{"compound": "Sr3SbBr3", "space_group": "Pm-3m", "method": "r2SCAN+rVV10", "magnetization M [Bohr magnetons per atom]": 0.0}
{"compound": "Mn2(BO3)(CO3)", "space_group": "P1", "method": "DFT-r2SCAN", "ΔEf [eV/atom]": -2.0}
{"compound": "Ca4SbPO", "space_group": "P4/nmm", "method": "r2SCAN+rVV10", "ΔEf [eV/atom]": -1.9}
{"compound": "AgLaOS", "space_group": "P4/nmm", "method": "r2SCAN+D4", "theoretical density [g/cm^3]": 6.59, "energy above the convex hull of competing phases [meV atom⁻¹]": -22, "measured": "density = 6.3 g/cm³ (directly measured, not from X-ray cell, measured density)"}
{"compound": "BaReO3Cl3", "space_group": "R3", "method": "r2SCAN+rVV10", "ΔEf [eV/atom]": -2.0}
{"compound": "gadolinium oxide hydroxide", "space_group": "P21/m", "method": "DFT-PBE", "magnetization M [Bohr magnetons per atom]": 0.0}
{"compound": "AlCr2VO6", "space_group": "R3", "method": "r2SCAN+rVV10", "ΔEf [eV/atom]": -2.7}
{"compound": "Cs2Nb3Re3Se6", "space_group": "P-6", "method": "r2SCAN+rVV10", "compression modulus [GPa]": 36}
{"compound": "Na2TcF6", "space_group": "P-3m1", "method": "DFT-r2SCAN", "magnetization M [Bohr magnetons per atom]": 0.0}
{"compound": "Cs2NaLaI6", "space_group": "P21/c", "method": "DFT-PBE", "ΔEf [eV/atom]": -1.5}
{"compound": "NaGdTi2O6", "space_group": "Pmn21", "method": "DFT-r2SCAN", "ΔEf [eV/atom]": -3.3}
{"compound": "CdCr2SeS3", "space_group": "Imm2", "method": "DFT-r2SCAN", "computed direct band gap [eV]": 1.25}